Calculated properties

r²SCAN+D3(BJ) gives rhombohedral Sn2TiS3Se3 (R3, #146) a heat of formation of -0.75 eV/atom.

LC-ωPBE predicts that tetragonal Lu3O4At (P4/mmm, #123) has a median optical excitation energy of 14.41 eV.

HSE06 hybrid DFT gives CsRbK2Pt2Te4 (C2) a calculated min. direct gap of 2.148 eV.

vdW-DF-C09 predicts that rhombohedral ordered K0.5Li1.5S (R-3m, #166) has a single-crystal elastic constant C13 of 6.70 GPa, a single-crystal elastic constant C33 of 80.07 GPa, a single-crystal elastic constant C44 of 11.45 GPa, a Poisson's ratio (Voigt–Reuss–Hill average) of 0.289, a longitudinal wave velocity of the polycrystalline aggregate of 5.477 km/s and a transverse acoustic velocity vT in polycrystalline form of 2.981 km/s.

HSE06 hybrid DFT gives tetragonal SnAuCu (I4/mmm, #139) a volume per atom of 18.3 Å³/atom.

SevenNet-0 (machine-learned potential) predicts that monoclinic NiCo2Ti3Si3 (Cm, #8) (biaxially strained by +0.75% in the (001) plane) has a strain energy of 0.806 meV/atom and a mean in-plane stress (negative in compression) of 1.184 GPa.

DFT (PBEsol) gives orthorhombic SnHgLi2S2Te2 (Fmm2, #42) (remark: doubtful: it relaxed to a cell whose proportions differ from the given one's by over 8%) a heat of formation of -0.57 eV/atom.

HSE06+D3 predicts that monoclinic PNO2F6 (C2/m, #12) (biaxially strained by +2% in the (001) plane) has a calculated E_gap of 5.67 eV.

r2SCAN meta-GGA gives SnGe4Se5 (Immm) (+1% uniaxial strain along [001]) a volume per atom of 23.3 Å³/atom.

r2SCAN meta-GGA predicts that tetragonal VHfO4 (I-4m2, #119) has a calculated density of 6.608 g cm⁻³, an average nearest-neighbor distance ⟨dNN⟩ of 1.954 Å, an a-axis lattice constant of 3.849 Å, a length of lattice vector c of 9.955 Å and a ⟨dNN⟩ (V site, 6-fold coordination) of 1.948 Å.

SG4 predicts that monoclinic AlHgCuSe3 (Cm, #8) has a lowest ω_opt(Γ) (< 0 if imaginary) of 30.87 cm⁻¹.

optB88-vdW gives hexagonal AlMo4GeC2 (P-6m2, #187) (biaxially strained by -1.2% in the (10-10) plane) a calculated E_gap of 0.00 eV.

PET-OMAD-S (machine-learned potential) predicts that tetragonal Sb2InSn (P4/mmm, #123) ((001) biaxial strain, ε∥ = -3%, ε⊥ = 0) has a strain energy of 25.13 meV/atom and a mean in-plane stress (negative in compression) of -5.268 GPa.

DFT (PBEsol) predicts that CsNiO2 (Cmcm) (spins alternating (010) planes) has a magnetic moment of 0.00 μ_B/atom.

AM05 predicts that trigonal Al2InN2As (P3m1, #156) has a density of states within about 0.2 eV of the Fermi energy of 0.110 states/eV per atom.

TM gives monoclinic C10H4Cl2N4S4 (P21/c, #14) a hole effective mass mh* harmonically averaged over directions of 0.952 m₀.

r²SCAN+rVV10 predicts that CrIn (Fd-3m) has a calculated E_gap of 0.00 eV.

DFT (PBEsol) gives Nb2Ni (Fmmm) a heat of formation of -0.12 eV/atom.

DFT-LDA gives monoclinic C4H9N (P21/c, #14) a calculated min. direct gap of 3.769 eV.

PET-OMat-S (machine-learned potential) gives Pd6CuIn2 (C2/m) a lowest ω_opt(Γ) (< 0 if imaginary) of 54.86 cm⁻¹.

r2SCAN meta-GGA gives hexagonal Hg2SnF6 (P-62m, #189) a volume per atom of 16.1 Å³/atom.

GW (G0W0 from PBEsol) predicts that K3AsS4 (I-42m) has a calculated min. direct gap of 4.430 eV.

DFT (PBEsol) predicts that La3B2C2N2 (C2/m) (+0.5% biaxial strain in the (100) plane) has a volume per atom of 15.4 Å³/atom.

r2SCAN meta-GGA gives orthorhombic AlPtCoTi (Pmma, #51) (ε_[010] = +1.5%, uniaxial) a volume per atom of 13.8 Å³/atom.

HSE06 hybrid DFT gives hexagonal ZnHgMgSe3 (P63mc, #186) (pressurized to 6 GPa) a volume per atom of 24.0 Å³/atom.

HSE06 hybrid DFT predicts that Li7Mn5O12 (P2/m) (-1% biaxial strain in the (100) plane) has a calculated E_gap of 0.00 eV.

TM gives Ba3ScO (Pm-3m) a heat of formation of -0.80 eV/atom.

vdW-DF2 predicts that hexagonal Ti2PSn (P63/mmc, #194) has a single-crystal elastic constant C33 of 136.0 GPa, a single-crystal elastic constant C44 of 71.82 GPa, a Poisson's ratio (Voigt–Reuss–Hill average) of 0.309, a longitudinal wave velocity of the polycrystalline aggregate of 5.116 km/s, a transverse acoustic velocity vT in polycrystalline form of 2.687 km/s and a Debye temperature from elastic constants of 332.0 K.

DFT (PBEsol) predicts that monoclinic AuScSrSe3 (P21/m, #11) has a heat of formation of -1.40 eV/atom.

HSE06 hybrid DFT gives K2AcBiSe4 (P2/m) a heat of formation of -1.43 eV/atom.

HSE06 hybrid DFT gives trigonal MoTiW2S8 (P3m1, #156) ((0001) biaxial strain, ε∥ = +1.6%, ε⊥ = 0) a calculated E_gap of 0.00 eV.

Measurements on Sr (Im-3m) find a = 4.85 Å (γ, bcc, high-temperature phase, stable above 813 K) and a density of 2.52 g/cm³ (γ, bcc, high-temperature phase, actual measurement temperature unclear). DFT (PBEsol) gives Sr (Im-3m) an a-axis lattice constant of 4.677 Å, a calculated density of 2.844 g cm⁻³ and an average nearest-neighbor distance ⟨dNN⟩ of 4.050 Å.